DFT results

crystal & system & theory & residual Mo vacancy count & residual S vacancy count & number of displaced atoms remaining (interstitial, off-site or antisite) & number of atoms that replaced another atom of the same element & distance between the initial and final positions of the primary knock-on atom (PKA) [angstrom] \\
\hline
MoS₂ & PKA on the S sublattice, 2H polytype (3 Mo neighbours), 150-atom box at 0 K on the r2SCAN+rVV10 lattice, knock-on aimed ~3° off one bond and away from its partner, 98° from head-on at a bonded neighbour, 133° from the c axis, clearing the S atom 4.8 Å ahead by 0.2 Å, single 9.09 eV knock-on run & r2SCAN molecular dynamics & 0.00 & 1 & 1 & 0.00 & 4.2 \\